{"formula": "Li2PbNb2O7", "sg": "I4/mmm, #139", "xc": "WC", "theoretical band gap [eV]": 1.51}
{"formula": "BaMg2P2O8", "sg": "P-3", "case": "-3% biaxial strain in the (0001) plane, other dimensions held", "xc": "HSE06+BSE", "binding energy of the lowest direct exciton [eV]": 1.170, "energy of the lowest bright exciton [eV]": 5.755, "refractive index at 589 nm with excitons": 1.642}
{"formula": "ordered Nb2In0.5Al0.5C", "sg": "P-6m2, #187", "xc": "DFT-r2SCAN", "theoretical band gap [eV]": 0.00}
{"formula": "TiSiO4", "sg": "Pmmm, #47", "xc": "DFT-PBEsol", "remark": "without LO-TO splitting", "top optical phonon [cm-1]": 895}
{"formula": "SrAg2", "sg": "P6/mmm", "xc": "PBEsol+SOC", "density of states within about 0.2 eV of the Fermi level [states/eV per atom]": 0.380, "mean Fermi velocity [10⁵ m/s]": 7.308}
{"formula": "Mn5Co6Ge", "sg": "Immm, #71", "case": "-2% [001] uniaxial strain", "xc": "PBEsol+DMFT", "largest lasting moment of a d shell in the paramagnet [μB]": 3.222, "largest instantaneous moment of a d shell [μB]": 3.452}
{"formula": "C8H6BrN3O2", "sg": "P-1, #2", "case": "under 1 GPa", "xc": "DFT (LDA)", "theoretical smallest direct gap [eV]": 2.854}
{"formula": "V3Ru2", "sg": "P4/mmm, #123", "case": "+2% isotropic strain within the (110) plane", "xc": "DFT-PBEsol", "density of states within about 0.2 eV of the Fermi level [states/eV per atom]": 1.191, "mean in-plane stress, positive in tension [GPa]": 7.279}
{"formula": "Y2Mn3FeSi4", "sg": "P-4m2", "case": "+1.5% shear strain between [001] and [110]", "xc": "DFT-r2SCAN", "remark": "doubtful: the run may have ended in a false, metastable or unconverged electronic or spin state", "net moment [μB/atom]": 0.76}
{"formula": "ZrSe2O6", "sg": "P-3m1, #164", "xc": "SevenNet-l3i5+D3(BJ) (machine-learned potential)", "volume [Å³/atom]": 16.6}
{"formula": "Sc6Sb4SeS", "sg": "C2", "xc": "DFT-PBEsol", "volume [Å³/atom]": 22.4}
{"formula": "V5Ru4Co", "sg": "P4/mmm, #123", "xc": "DFT-r2SCAN", "lattice constant a [Å]": 2.994, "lattice constant c [Å]": 14.77, "density [g/cm³]": 9.008, "mean distance to the nearest neighbour [Å]": 2.564}